Crystal; Symmetry; Theory; Remark; Formation energy [eV/atom]
Nb6PdPt; Pm-3; SCAN; doubtful: it includes the strain energy of another functional's geometry; -0.41
Ta2Se5; C2/c, #15; DFT-PBEsol; -; -0.52